With r2SCAN+rVV10, we obtain for a film of Fm-3m HfN(100) on Pm-3m CsCl(110) a shortest distance across of 2.89 Å and an interface dipole of 1.45 eV.

Calculations on a film of Fm-3m CoSi₂(111) on P6₃/mmc BN(0001) with r2SCAN+rVV10 yield a shortest distance across of 3.46 Å and an interface dipole of 0.49 eV.

With r2SCAN+rVV10, we obtain for a film of R-3m PtTe(0001) on P-31m CaSb₂O₆(10-11) a shortest distance across of 2.90 Å and an interface dipole of -0.84 eV.

With r2SCAN+rVV10, we obtain for a film of Im-3m Ta(110) on P-43m Cu₃NbSe₄(110) a shortest distance across of 2.58 Å and an interface dipole of -0.04 eV.

With r2SCAN+rVV10, we obtain for a film of Pm-3n V₃Sb(100) on P4₂/mnm MgF₂(110) a shortest distance across of 2.04 Å and an interface dipole of -0.37 eV.

With r2SCAN+rVV10, we obtain for a film of P6/mmm HfB₂(10-11) on F-43m BeS(110) a shortest distance across of 1.93 Å and an interface dipole of -0.25 eV.

Calculations on a film of Pm-3n Nb₃Pt(100) on Pnma NaMgF₃(101) with r2SCAN+rVV10 yield a shortest distance across of 2.15 Å and an interface dipole of 1.28 eV.

With r2SCAN+rVV10, we obtain for a film of Fm-3m Pd(100) on Ia-3 In₂O₃(100) a shortest distance across of 1.99 Å.

With r2SCAN+rVV10, we obtain for a film of Pm-3m NiAl(110) on P2₁/c HfO₂(10-1) a shortest distance across of 1.81 Å and an interface dipole of 1.14 eV.

Calculations on a film of Im-3m Fe(110) on F-43m LiZnN(110) with r2SCAN+rVV10 yield a shortest distance across of 1.89 Å and an interface dipole of 2.60 eV.

With r2SCAN+rVV10, we obtain for a film of P6₄22 TaSi₂(0001) on P6₃/mmc WS₂(0001) a shortest distance across of 2.57 Å and an interface dipole of -0.07 eV.

With r2SCAN+rVV10, we obtain for a film of Pnma HfSi(001) on Pnma Ca₃AsN(110) a shortest distance across of 2.02 Å and an interface dipole of 1.65 eV.

Calculations on P63/mmc Ti2GaC(0001) on P41212 TeO2(100) with r2SCAN+rVV10 yield a shortest distance across of 1.93 Å and an interface dipole of -0.20 eV.

With r2SCAN+rVV10, we obtain for a film of P3₁21 Se(10-10) on Fd-3m C(111) a shortest distance across of 2.01 Å.

Calculations on Pm-3n Mo3Ga(110) on F-43m BAs(110) with r2SCAN+rVV10 yield a shortest distance across of 2.21 Å and an interface dipole of -0.84 eV.

With r2SCAN+rVV10, we obtain for a film of P6₃/mmc V₂GaC(0001) on Pnma GdAlO₃(110) a shortest distance across of 1.96 Å and an interface dipole of 1.48 eV.

Calculations on a film of Pm-3m LiTl(110) on I-42d CuInTe₂(110) with r2SCAN+rVV10 yield a shortest distance across of 2.69 Å and an interface dipole of -0.89 eV.

Calculations on a film of Fm-3m TbTe(100) on Fm-3m CaS(100) with r2SCAN+rVV10 yield a shortest distance across of 3.09 Å and an interface dipole of 0.58 eV.

With r2SCAN+rVV10, we obtain for a film of Fd-3m LuIr₂(100) on Pmc2₁ AlInN₂(010) [wurtzite (10-10)] a shortest distance across of 2.09 Å and an interface dipole of -1.10 eV.

Calculations on a film of Pm-3m LaMg(100) on I4/mmm K₂HgO₂(001) with r2SCAN+rVV10 yield a shortest distance across of 2.21 Å and an interface dipole of -0.54 eV.

With r2SCAN+rVV10, we obtain for a film of P6/mmm TiB₂(0001) on Cmce BaB₂Se₆(001) a shortest distance across of 2.40 Å and an interface dipole of 1.07 eV.

With r2SCAN+rVV10, we obtain for a film of P6₃/mmc VP(10-10) on Cmce Ba₂PdF₆(100) a shortest distance across of 2.03 Å and an interface dipole of 0.70 eV.

Calculations on a film of P4/mmm Sr₂Nb₅O₉(001) on Pn-3m SiC₂N₄(100) with r2SCAN+rVV10 yield a shortest distance across of 2.48 Å.

Calculations on a film of Pnma PdSi(011) on P2₁/c SrNb₂O₆(101) with r2SCAN+rVV10 yield a shortest distance across of 1.65 Å and an interface dipole of 0.71 eV.